Simulation summary

GeO, 2D sheet
functional: HSE06@PBE
electron affinity: 2.32 eV

monoclinic W2MoGeSi5 in Cm, (001)-plane biaxial strain: +2%
functional: r2SCAN meta-GGA
V/N: 14.1 Å³ per atom

Al2ZnO4 spinel
functional: DFT (PBE)
formation energy per atom: -2.63 eV per atom
expt.: formation enthalpy = -2067 kJ/mol (cubic)

LaAl2 in Fd-3m, on the lattice of CaAl2
functional: DFT (PBE)
lowest optical-branch frequency at the BZ center (negative for an imaginary mode): 117.4 1/cm

rutile-type IrO2
functional: vdW-DF-C09
density of electronic states g(E) within roughly 0.2 eV on either side of the Fermi level: 0.473 states/eV per atom

tetragonal ZrMoN2 in P4/mmm
functional: MS2
formation energy per atom: -0.98 eV per atom

rhombohedral Ta2Nb2WP5 in R-3m
functional: PET-OMat-S (machine-learned potential)
V/N: 16.2 Å³ per atom

rhombohedral RuNi3Si4 in R3
functional: PET-OMat-S (machine-learned potential)
second-order elastic constant C44: 79.27 GPa

monoclinic CuAlCl2Br2 in Cm, uniaxial strain ε = +2% along [010]
functional: PBE+D3(BJ)
remark: doubtful
direction-averaged hole mass mh (harmonic mean): 2.930 m₀

monoclinic KFeSe2 in C2/c, (001)-plane biaxial strain: +2%
functional: DFT-LDA
magnetization M: 0.00 Bohr magnetons per atom

orthorhombic Ag3Cu2NiSn2 in Pmm2, (010)-plane biaxial strain: -1%
functional: PET-OMat-S (machine-learned potential)
strain energy per atom: 1.235 meV per atom
average in-plane stress (σxx + σyy)/2 (tensile > 0): -1.145 GPa

hexagonal Cr2PAs in P-6m2, under 1.5 GPa pressure
functional: DFT (PBE)
density of electronic states g(E) within roughly 0.2 eV on either side of the Fermi level: 0.660 states/eV per atom
spin polarization around the Fermi energy: 23.50 %
maximum local spin moment: 2.189 μ_B

tetragonal Sc2InAlN4 in I-4m2, ε_biax = +1.6% in the (100) plane, all other strains zero
functional: PBE0
computed minimum direct band gap: 3.534 eV

thortveitite (Sc2Si2O7) in C2/m
functional: MACE-MPA-0 (machine-learned potential)
formation energy per atom: -3.34 eV per atom

trigonal Mg2Hg2Se3Te in P3m1
functional: PET-MAD-S 1.6 (machine-learned potential)
bulk modulus B: 44 GPa

wurtzite InSb
functional: r2SCAN meta-GGA
isotropic shear modulus μ (Hill approximation): 21.50 GPa
Hill-averaged Young's modulus: 55.12 GPa
second-order elastic constant C11: 74.55 GPa
second-order elastic constant C12: 31.00 GPa
second-order elastic constant C13: 20.20 GPa
second-order elastic constant C33: 86.63 GPa
expt.: InSb (zincblende, F-43m): shear modulus = 24.2 GPa (isotropic polycrystal average), Young's modulus = 61.9 GPa (isotropic polycrystal average)